Crystal & Space group & Case & observed & Theory & Remark & Result \\
\hline
B$_6$Mn$_5$ (131) surface & Cmmm & - & - & RPBE & - & energy of hydrogen adsorption with the revised Perdew–Burke–Ernzerhof (RPBE) functional -0.42 eV; ΔE_CH$_3$* (RPBE) 0.54 eV; ΔE_H* − ΔE_CH$_3$* from RPBE -0.96 eV \\
AgCuSnTe$_4$Zn & I-4 & - & - & r2SCAN meta-GGA & - & calculated density 5.92 g/cm3; energy above the lowest-energy combination of other phases 10 meV atom⁻¹; E$_{coh}$ per atom 2.84 eV atom⁻¹ \\
ScTaO4 & Pbcn & neutral O vacancy & - & r2SCAN meta-GGA & - & net magnetic moment of the vacancy supercell relative to the pristine supercell 0.00 μ_B \\
Br$_4$Rb$_6$S & R-3c & - & - & r2SCAN+rVV10 & - & G-modulus 6 GPa; tensile modulus 16 GPa \\
Fe$_{14}$O$_{39}$Sr$_{14}$ & P1 & - & - & r2SCAN+U & - & ΔH$_f$ -2.30 eV atom⁻¹ \\
omega-phase zirconium (30-31) surface & - & - & Zr (α, P63/mmc): work function = 4.05 eV & r2SCAN meta-GGA & - & electron work function 3.24 eV \\
AgAlGeSe$_4$ & I-4 & start: r²SCAN & AgAlGeSe4 (phase not stated): band gap = 2.02 eV & GW (G0W0 from r2SCAN) & - & computed E$_{gap}$ 2.62 eV \\
CuNdS$_2$ (11-1) surface & P2$_1$/c & - & - & r2SCAN+rVV10 & - & surface energy 0.72 J/m^2 \\
Cs2AgTaSe4 & Fddd & - & - & r2SCAN meta-GGA & - & ΔH$_f$ -1.15 eV atom⁻¹ \\
LiV$_3$O$_8$ (lithium trivanadate) & P2$_1$/m & - & - & HSE06 hybrid DFT & - & ΔH$_f$ -2.36 eV atom⁻¹ \\
O$_{48}$PbSr$_7$W$_{16}$ & C2/m & - & - & r2SCAN+U & the magnetic order is undecided & maximum on-site magnetic moment 0.45 μ_B; magnetic polarization J 0.18 T; energy change from FM to the most stable non-FM ordering 0.0 meV per magnetic atom \\
Ti$_3$Zr & P6$_3$/mmc & - & - & r2SCAN meta-GGA & - & elongation of the Wulff shape 1.05; Wulff shape flatness 1; fraction of the Wulff shape covered by the predominant {hkl} family 29.8 %; Wulff-shape surface energy Σγ_hkl A$_{hkl}$/ΣA_hkl 2.01 J/m^2; E$_f$ of a 5 nm nanoparticle 0.337 eV atom⁻¹; particle sphericity from the Wulff construction 0.97 \\
S$_{16}$Te$_7$Ti & R-3m & - & - & HSE06+D3 & - & calculated density 4.41 g/cm3; energy above the lowest-energy combination of other phases 131 meV atom⁻¹ \\
CuHfInPd & F-43m & - & - & r2SCAN meta-GGA & - & total magnetic moment per atom 0.00 μB/atom \\
Cu15AgAl4 & P4/mmm & - & - & r2SCAN meta-GGA & - & volume per atom 12.2 Å^3/atom \\
CaPbO$_3$ (calcium metaplumbate) & Pnma & - & - & r2SCAN meta-GGA & - & G-modulus 58 GPa; tensile modulus 151 GPa \\
CaPtZn & Pnma & - & - & r2SCAN meta-GGA & - & G-modulus 31 GPa; tensile modulus 83 GPa \\
BaN$_2$Si & Cmce & neutral vacant N site, nitrogen-rich environment & - & r2SCAN meta-GGA & - & energy of formation 4.57 eV \\
Ge$_4$La$_3$Ru$_2$ & C2/m & - & - & r2SCAN+rVV10, with faces that a learned potential relaxed and DFT didn't & - & 5 nm particle formation energy from slabs optimized with a machine learning potential rather than DFT -0.561 eV atom⁻¹ \\
CaO$_6$RhTe & P312 & - & - & r2SCAN+rVV10 & - & computed E$_{gap}$ 0.20 eV \\
layered perovskite strontium pyroniobate (010) surface & Cmc2$_1$ & - & - & r2SCAN meta-GGA & - & ionization energy 6.85 eV \\
CuBC$_4$N$_4$ (copper(I) tetracyanoborate) & P-43m & substitutional Ge impurity at the N site & - & r2SCAN, against HSE06's band edges & - & acceptor ionization energy 2.61 eV; depth of the defect's deepest level from the nearer band edge 2.22 eV; defect-related photoluminescence (PL) peak energy 2.48 eV; classical capture barrier 11.61 eV \\
SiY$_2$ & Cmcm & - & - & DFT (PBEsol) & - & G-modulus 35 GPa; tensile modulus 89 GPa \\
SnGeO4 & Cmmm & - & - & HSE06 hybrid DFT & - & computed smallest direct band-gap energy E$_g$,dir 3.01 eV; computed band gap with SOC 3.01 eV \\
Gd3Cu2ZnSb4 & I-42d & interstitial H & - & r2SCAN meta-GGA & - & interstitial hydrogen binding energy -0.51 eV; V(host + one H atom) − V(host) 10.0 Å³; M$_{tot}$(host cell + one H atom) − M$_{tot}$(host cell) -0.36 μ_B \\
Ba2MgTeO6 & Fm-3m & - & - & r2SCAN meta-GGA & - & volume per atom 13.5 Å^3/atom \\
La4Sb3O4 & Amm2 & - & - & r2SCAN+rVV10 & - & total magnetic moment per atom 0.00 μB/atom \\
Ir$_3$O$_8$Rb$_2$ & C2/m & - & - & r2SCAN meta-GGA & - & G-modulus 27 GPa; tensile modulus 72 GPa \\
Mg$_3$N$_4$W & Pmn2$_1$ & - & - & HSE06 hybrid DFT & - & computed E$_{gap}$ 4.83 eV \\
Ge$_3$LaV & P6$_3$/mmc & compare: elements & - & DFT-LDA & - & computed LDA band gap 0.00 eV \\
NaS$_4$Y (001) surface & P4/nbm & - & - & r2SCAN+rVV10 & - & ionization energy 2.19 eV \\
Zn$_3$(AsO$_4$)$_2$ (trizinc diarsenate) & P2$_1$/c & - & - & HSE06 hybrid DFT & - & computed smallest direct band-gap energy E$_g$,dir 4.51 eV; computed band gap with SOC 4.35 eV \\